Simulation summary

- InAlSe3 [R3m]: r2SCAN+D3(BJ) C<sub>13</sub> 14.82 GPa, C<sub>33</sub> 43.36 GPa, C<sub>44</sub> 9.86 GPa, ν<sub>H</sub> 0.278
- BeZn<sub>3</sub>O<sub>4</sub> [Pmn2<sub>1</sub>], Ga-for-Zn substitution (Ga<sub>Zn</sub>) (site 2 of 2), 1 in 12: GGA-PBEsol energy of substitution 0.22 eV
- TiCrC [P-62m]: GGA-PBEsol (remark: doubtful: the average over energy may be far from the value at the Fermi level itself, and can even change the other way) density of states within about 0.4 eV of the Fermi energy 0.666 states/eV per atom
- AuGaGeSe4 [C2]: SCAN0 calculated energy gap 2.42 eV
- Ni2AgCuIn8 [P422], (110) surface, 13.9 Å film: HSE work function Φ 4.46 eV
- BaCuBSe<sub>3</sub> [C2/m], (100) slab, 15.4 Å film: SevenNet-l3i5 (machine-learned potential) γ<sub>surf</sub> 0.24 J m⁻²
- CdZn<sub>3</sub>Se<sub>2</sub>Te<sub>2</sub> [Amm2]: r²SCAN lattice parameter a 4.231 Å, lattice constant b 8.543 Å, lattice parameter c 12.00 Å
- In2S2Te [I41md]: DSH calculated maximum bandgap in the neighbourhood of the Fermi energy 3.024 eV, calculated gap between the highest occupied and lowest unoccupied levels 3.024 eV
- RhPdIn<sub>2</sub> [P4/mmm], neutral antisite Pd on the In sublattice (Pd<sub>In</sub>), 32-atom cell: GGA-PBEsol density of states within about 0.4 eV of the Fermi energy 0.436 states/eV per atom
- HfRe<sub>3</sub>S<sub>4</sub>Te<sub>4</sub> [R3m], neutral interstitial Hf (Hf<sub>i</sub>), 24-atom cell: r2SCAN+rVV10 density of states within about 0.4 eV of the Fermi energy 0.347 states/eV per atom
- YScGe<sub>2</sub> [Pmc2<sub>1</sub>], (110) slab, 9.4 Å film: r2SCAN+SOC density of states within about 0.2 eV of the Fermi energy 0.409 states/eV per atom
- In<sub>2</sub>Al<sub>3</sub>P<sub>2</sub>As<sub>3</sub> [Cm], neutral vacant P site (Va<sub>P</sub>) (next to 2 Al and 2 In), 30-atom cell, from the pure elements: GGA-PBEsol (remark: doubtful) formation energy 3.02 eV